Calculated properties

- KSnF$_3$ (potassium tin fluoride) (Pnma, orthorhombic): the Bethe-Salpeter equation (on r2SCAN's bands) lowest singlet exciton binding energy from the Bethe–Salpeter equation 1.055 eV, energy separation from S$_1$ to the first bright excitonic state 52 meV, E(first non-dark singlet) − E(S$_1$) 52 meV, total oscillator strength density of the lowest-lying bright exciton 4.36 per nm³, oscillator strength of the first bright exciton along its strongest polarization direction 13.1 per nm³, energy of the lowest singlet exciton relative to the lowest triplet 961.8 meV
- NbSb$_2$ (niobium antimonide) (C2/m, monoclinic): r2SCAN+rVV10 net magnetization 0.00 μB/atom
- MnMoN$_2$ (manganese molybdenum nitride) (P6$_3$/mmc, hexagonal): time-dependent LDA TDDFT principal electron energy-loss peak position 26.6 eV
- Cs$_6$W$_2$MoO$_{12}$ (cesium tungsten molybdenum oxide) (Fddd, orthorhombic): DFT-HSE06 theoretical VBM–CBM gap 6.06 eV
- Zr$_5$MoSb$_2$ (zirconium molybdenum antimonide) (I4/mcm, tetragonal): DFT-PBEsol ρ 7.80 g/cc, density of states at the Fermi energy 0.94 per eV per atom
- NaBeF3 (C2/c): DFT-r2SCAN high-frequency dielectric constant 1.83
- SrMg2Ir2 (I4/mmm), wavelength: 633, thickness: 10: DFT-r2SCAN mean absorption cross section per unit volume of a small sphere in water at wavelengths from 400 to 700 nm 12.4 μm² per μm³, mean absorption cross section per unit volume of a small sphere in water at wavelengths from 700 to 1350 nm 3.6 μm² per μm³, avg. imaginary dielectric constant from band-to-band transitions (800–2500 nm) 28.5
- Mg-Pt-Ga compound Mg$_4$Pt$_4$Ga (I4/mmm, tetragonal): DFT-PBE enthalpy of formation -0.70 eV per atom
- BaMgF$_4$ (barium magnesium fluoride) (Cmc2$_1$, orthorhombic): r2SCAN, static, by perturbation theory powder average of the second-order non-linear coefficient d at zero frequency 0.04 pm/V, largest zero-frequency second-harmonic coefficient d for co-polarized fields 0.08 pm/V
- SbB3O6 (C2): DFT-r2SCAN net magnetization 0.00 μB/atom
- NaB6 (Pm-3m): DFT-r2SCAN ρ 2.04 g/cc, decomposition energy (negative if stable) 37 meV/atom, cohesive energy 5.52 eV per atom, density of states at the Fermi energy 0.15 per eV per atom; vs lab value: NaB6 (phase not stated): density = 2.12 g/cm³ (300 K, pycnometric)
- Cl1 Cs3 S3 Te1 (P6$_3$mc, hexagonal), temperature: 300: PET-MAD, anharmonic (SCPH), on a structure that the potential relaxed and DFT didn't MLIP-based SCPH lowest static phonon frequency of the superlattice at 300 K 10 cm⁻¹, static frequency of the softest cell-doubling mode at 300 K (SCPH, machine-learned potential) 10 cm⁻¹, degree of anharmonicity at 300 K with zero-point vibrations included (SCPH, ML potential) 0.32, MLIP-based SCPH lattice vibrational free energy at 300 K -65.9 meV/atom, SCPH stabilisation temperature with a machine-learned force field 0.0 K, σ^A (300 K, SCPH, MLIP, no zero-point motion) 0.32